Al8 Mg1 Pt6 (R-3) | r2SCAN | ε1 at 633 nm 0.80 | Im(ε) at 633 nm 9.8